Simulation summary

tetragonal ordered Mg0.5Cd0.5Te [P-4m2]
functional: r2SCAN+rVV10
lowest optical vibration at Γ: 43 cm⁻¹
highest vibration at Γ, with the longitudinal shift: 284 cm⁻¹

monoclinic Nd2MnRhO6 [P21/c]
functional: r2SCAN
lowest optical vibration at Γ: 93 cm⁻¹

MgMnO3 ilmenite
functional: r2SCAN+U
lowest optical vibration at Γ: 261 cm⁻¹

triclinic Co3Ga4(PO4)6 [P-1]
functional: r2SCAN+U
lowest optical vibration at Γ: 103 cm⁻¹